Simulation summary

r²SCAN gives Sc2IrAuGa4 (space group Amm2) an average imaginary part of the interband relative permittivity (800–2500 nm) of 28.

r²SCAN gives YScZr2As4 (space group P2/m) an average imaginary part of the interband relative permittivity (800–2500 nm) of 8.1.